Formula	Symmetry	Method	Average volume per atom [Å³ per atom]
Ba₂CdGe₃	Fmmm, no. 69	DFT (r2SCAN)	29.1